| compound | case | functional | remark | pseudocubic short-axis length [Å] | intermediate pseudo-cubic cell parameter [Å] | longest edge of the pseudocubic cell [Å] |
|---|---|---|---|---|---|---|
| tetragonal (P42/nmc) ZrO2 with uncompensated vacancies on 3.12% of the O sites | clamped to the polar phase's (001) plane at -2% biaxial strain, in its own lowest orientation, Zr32O62 cell | r2SCAN+rVV10 | not checked against measurements | 4.962 | 5.114 | 5.163 |
| tetragonal (P42/nmc) HfO2 with La on 6.25% of the cation sites and compensating vacancies on 1.56% of the O sites | clamped to the polar phase's (111) plane at 0% biaxial strain, in its own lowest orientation, one quasi-random Hf30La2O63 cell | r2SCAN+rVV10 | not checked against measurements; the tetragonal cell is distorted, and is tetragonal only on average | 5.112 | 5.116 | 5.166 |
| strontium-doped tetragonal ZrO2 (space group P42/nmc) with Sr on 6.25% of its cation sites and compensating vacancies on 3.12% of its O sites | epitaxially strained to the (111) plane of the polar phase at +2% biaxial strain, in its own lowest-energy orientation, single Zr30Sr2O62 SQS | DFT (PBEsol) | not checked against measurements; the tetragonal cell is distorted, and is tetragonal only on average; the atoms moved further after the cell was relaxed, which leaves some stress | 5.121 | 5.151 | 5.235 |
| aluminum-doped tetragonal Hf0.5Zr0.5O2 (space group P42/nmc) with Al on 12.5% of its cation sites and compensating vacancies on 3.12% of its O sites | epitaxially strained to the (111) plane of the polar phase at +2% biaxial strain, in its own lowest-energy orientation, single Hf14Zr14Al4O62 SQS | r2SCAN+rVV10 | not checked against measurements; the tetragonal cell is distorted, and is tetragonal only on average | 5.059 | 5.082 | 5.212 |